Computed values

At the RPBE on rescaled r2SCAN geometries level, a freestanding 0.64 nm (001) film of titanium disilicide (TiSi2) (Fddd) (cell axes a, b, c in order of increasing length, number of atomic layers: 3) (remark: not checked against measurements) shows an energy ΔE above the bulk crystalline phase (T = 0 K) of 0.491 eV/atom and an effective surface energy γ_eff at 0 K (excess energy per nominal area) of 1.76 J/m2. At the rev-vdW-DF2 level, the reaction Mo((CH3)3CN)(NH2)* → Mo((CH3)3CNH)(NH)* on Mo/N-terminated β-Mo2N(001) (remark: this method puts whole depositions too far uphill; the program warned about an electronic state) shows an energy of reaction with all species adsorbed separately of 0.43 eV. According to r2SCAN+rVV10//rev-vdW-DF2, the reaction TaI5* → TaI4* + I* on Al-terminated Al3Ta(110) (remark: the same calculation in rev-vdW-DF2 missed its lab check) has an Ea from the adsorbed reactant of 0.36 eV and an Ea,app (from the gas-phase reactant) of -2.53 eV. According to r²SCAN, polar orthorhombic (space group No. 29, Pca2_1) HfO2 containing W on 12.5% of cation sites and compensating cation-site vacancies on 6.25% of cation sites (stress-free, one Hf26W4O64 SQS, most favourable unconstrained ferroelectric reversal path identified in a cell of 32 f.u.) (remark: not checked against measurements; the path passes a structure below both polar states; the saddle is unconfirmed) has a ferroelectric switching barrier of 8.1 meV per formula unit. At the transition-state theory with Eckart tunneling on PBE0-D3(BJ)//ωB97X-D3(BJ) level, the gas-phase reaction HCl + Si(OH)3(Si(OH)3) → SiH(OH)3 + SiCl(OH)3 (second reactant: a molecular model of an oxygen vacancy, which is an Si-Si bond; surface modeled: silica) (remark: not checked against measurements) shows a log10 k at 100 °C (high-pressure limit, k in cm³ molecule⁻¹ s⁻¹) of -22.9, a log10 k at 200 °C (high-pressure limit, k in cm³ molecule⁻¹ s⁻¹) of -21.0, a log10 k at 300 °C (high-pressure limit, k in cm³ molecule⁻¹ s⁻¹) of -19.7 and a log10 k at 400 °C (high-pressure limit, k in cm³ molecule⁻¹ s⁻¹) of -18.8. According to r²SCAN, Mg,O-codoped wurtzite GaN with 4.17% of the cation sites occupied by Mg and 4.17% of the anion sites by O (zero pressure, one Ga46Mg2N46O2 SQS, single-domain state) (remark: not checked against measurements) has a piezoelectric coefficient e33 of 0.77 C/m2, a piezoelectric coefficient e31 of -0.42 C/m2, a piezoelectric coefficient e15 of -0.29 C/m2 and a clamped-film piezoelectric coefficient e31,f of -0.62 C/m2. At the r²SCAN level, interstitial Si in rhombohedral YOF (R-3m) shows a nearest-neighbor Si-O distance (charge state +2) of 1.72 Å, a nearest-neighbor Si-O distance (charge state 0) of 1.77 Å and a nearest-neighbor Si-O distance (charge state -2) of 1.78 Å. According to transition-state theory on optB88-vdW//r2SCAN+rVV10, the reaction O-H* + Al(iBu)3 → O-Al(iBu)2* + isobutane (Al(iBu)3 = triisobutylaluminium) on methylated amorphous SiO2 (a model of SiOCH), with 2.8 Si-CH3 and 1.4 OH per nm² (1.45 nm² cell, gas at 10 Pa) (remark: r2SCAN+rVV10 missed its lab check on sticking probabilities; crowded by its periodic images; one patch of a glass that a learned potential made; the slab may have a lower form) has an Arrhenius activation energy for reaction from the adsorbed state (250 °C) of 0.23 eV and a common logarithm of the forward reaction rate coefficient (per second, from the adsorbed state) at 250 °C of 10.9. According to GGA-PBEsol, N at the Σ13 (320)[001] symmetric tilt grain boundary in fcc Cu (one solute atom per 0.69 nm²) (remark: only its sign in r2SCAN was checked against measurements) has a Δ(2γ_int) per solute atom in the Rice-Wang model, solute in the as-cleaved position (negative = embrittling) of -0.30 eV. At the r2SCAN+rVV10 level, (Y, Al) co-substituted perovskite CaTiO3 (1 Y on Ca sites and 1 Al on Ti sites per 8 formula units) (P1, one SQS, σij = 0) (remark: not checked against measurements) shows a mean Ca–X distance (X = bonded atom) of 2.458 Å, a minimum first-shell bond length R_min of Ca of 2.310 Å, an effective coordination number of Ca of 7.6, a maximum Ca displacement from the ideal position of 0.25 Å, a mean Y–X distance (X = bonded atom) of 2.386 Å and a minimum first-shell bond length R_min of Y of 2.292 Å. According to ωB97M-V//ωB97X-D3(BJ), the gas-phase reaction NbF4(NCO)⁻ → NbF3(NCO) + F⁻ (remark: not checked against measurements) has a dissociation energy at 0 K of 4.24 eV. According to r2SCAN+rVV10 with HSE06 band edges, Ti on Mo's site in 2H-MoSe2 (P63/mmc) (in the growth that favours it most, with chemical potentials relative to the elements of -3.93 eV for Ti and -2.27 eV for Mo) (remark: a lower state may be missing; the defect may not keep this charge in a larger cell; not checked against measurements) has a defect formation energy ΔHD,q (q = +1, EF = EV) of 1.38 eV.